## HfO2 in Pca21, La-for-Hf substitution, charge +1, spin 1, about C1 symmetry, nucleus: Hf with 7 O at 2.03 to 2.26 Å, 8.28 Å from the atom with the most spin
DD-PBE0 on HSE06 geometries results
remark: a lower, rearranged state exists; the defect's images may have set the spin's place; the electron may be partly the host's own
local spin population from Voronoi analysis: 0.007 electrons

## low quartz (SiO2), Hf-for-Si substitution next to interstitial O, charge +2, spin 1, about C1 symmetry, nucleus: Hf with 6 O at 1.89 to 2.62 Å, part of the defect, 3.44 Å from the atom with the most spin
PBEsol on HSE06 geometries results
local spin population from Voronoi analysis: 0.000 electrons

## cubic Y2O3 in Ia-3, Al-for-Y substitution next to a Si-for-Y substitution, charge 0, spin 1/2, on the Y site with 6 O at a mean 2.28 Å and the Y site with 6 O at a mean 2.28 Å, about C1 symmetry, nucleus: Si with 4 O at 1.66 to 1.69 Å, part of the defect, 3.81 Å from the atom with the most spin
DD-PBE0 on HSE06 geometries results
remark: this charge is never the stable one
local spin population from Voronoi analysis: 0.005 electrons

## β-Si3N4 in P63/m, Tc-for-Si substitution, charge +1, spin 1, about Cs symmetry, nucleus: Si with 4 N at 1.72 to 1.73 Å, 3.0 Å from the atom with the most spin, mean of 2 alike
PBEsol on HSE06 geometries results
local spin population from Voronoi analysis: 0.015 electrons